Calculated properties

Formula  Space group  Functional  Density of electronic states g(E) within roughly 0.4 eV on either side of the Fermi level [states/eV per atom]  Spin polarization near EF [%]  Largest local spin magnetic moment μ_spin [μ_B]
Ba4CoCuSi6  Fmm2, No. 42  r²SCAN  0.459  -16.99  1.586